{"formula": "a-InGaZnO₄ (cooling rate 3 K/ps)", "case": "Ga atom (with a share of the trapped electrons; neighbours O at 1.85, 1.86 and 1.95 Å; nearest metal In at 2.62 Å; 1.54 Å from the defect) at an O vacancy (charge 0; the missing O was bonded to 2 In and 1 Ga; nearest metals Ga at 1.5 Å, In at 1.8 Å, In at 2.4 Å, Zn at 3.2 Å and Zn at 3.2 Å)", "xc": "r2SCAN", "remark": "a learned potential made the glass", "increase in s-electron count within the atomic sphere relative to the same atom without the defect": 0.09}